r²SCAN run on Zr6Hg6C5 (P-3m1) finished: ρ = 10.06 g/cm³, energy above the lowest-energy combination of other phases = 9 meV/atom, crystal binding energy relative to isolated atoms = 5.05 eV/atom, DOS at the Fermi level = 0.28 per eV per atom
r²SCAN+rVV10 run on CsLiHfTeS2 (Cmcm), no spin finished: ρ = 5.09 g/cm³, crystal binding energy relative to isolated atoms = 4.45 eV/atom
r²SCAN run on Ti2GaAl (P4/mmm) finished: ρ = 5.09 g/cm³, energy above the lowest-energy combination of other phases = 8 meV/atom, crystal binding energy relative to isolated atoms = 4.44 eV/atom, DOS at the Fermi level = 0.69 per eV per atom
PBEsol run on TiCe2La2N5 (Immm) finished: ρ = 7.20 g/cm³, energy above the lowest-energy combination of other phases = 108 meV/atom, DOS at the Fermi level = 0.60 per eV per atom